DFT results

Formula & Symmetry & Theory & Heat of formation [eV/atom] \\
\hline
Ni$_2$Sb$_2$ScTb & No. 115 & DFT (r2SCAN) & -0.98 \\